DFT results

| Formula | Symmetry | System | Functional | Remark | Result |
|---|---|---|---|---|---|
| aqueous reaction of water with the SiGe model cluster Ge(SiH3)3-SiH3 that breaks the Ge–Si bond | - | microsolvated by 3 additional waters, in pure water, direct adduct-free channel | B3LYP-D4/C-PCM | this method missed its lab check; ωB97M-V's barriers for Ge and SiGe are far above those from measured etch rates | Gibbs free energy rise ΔG (25 °C, between the two barrier-defining points of ωB97M-V) 217.9 kJ/mol |
| monoclinic HfO2 | P21/c | C on O's site next to interstitial H, on the O site with 4 Hf neighbours at a mean 2.20 Å, net spin 1 μB at charge -2 and 0 μB at charge -3 | r2SCAN + one-dimensional multiphonon theory with HSE06 coupling | one charge is never the lowest (negative U); the pair isn't bound at some charges; the host also self-traps holes; from an extrapolated curve; other routes probably dominate; such values missed their lab check badly, and real capture can be far faster | hole-capture cross section of the -3 charge state at 300 K, direct multiphonon process 3.2e-21 cm² |
| the reaction SiCl2OC(CH3)(CHC(CH3)(O))* → acac* + SiCl2* on Si-terminated IrSi(011) (axes b < a < c) | - | acac: acetylacetonate | rev-vdW-DF2 | not checked against measurements | energy of reaction with all species adsorbed separately -0.20 eV |
| gaseous W(CF3)Cl5 | - | - | PBE0-D3(BJ) | - | molecular dipole moment 1.73 D; HOMO energy, E_HOMO -8.59 eV; calculated H-L gap 3.54 eV; zero-point vibrational correction 54.6 kJ/mol; molar entropy under standard conditions of pressure, 298 K 489 J/(mol K); wavenumber of the strongest IR-active mode in the harmonic approximation 1148 cm^-1 |